Crystal; System; Method; Remark; Mean absolute ¹⁷O quadrupolar coupling constant C_Q averaged over 8 quenched samples [MHz]; Average magnitude of the ¹⁷O quadrupole coupling constant C_Q, lowest of 8 melt-quenched structures [MHz]; Mean ¹⁷O QCC magnitude (C_Q, highest of 8 quenched configurations) [MHz]; Scatter (1σ) of the mean size of the quadrupole coupling C_Q of ¹⁷O (over 8 quenched samples) [MHz]; Mean size of the quadrupole coupling C_Q of ⁶⁷Zn (mean over 8 quenched samples) [MHz]; Mean size of the quadrupole coupling C_Q of ⁶⁷Zn (lowest of 8 quenched samples) [MHz]
amorphous InGaZnO4 of low density (4.75 g/cm³); defect-free; r2SCAN with semicore states; "such values missed their lab check; a learned potential made the glass"; 4.28; 3.96; 4.45; 0.15; 28.7; 24.9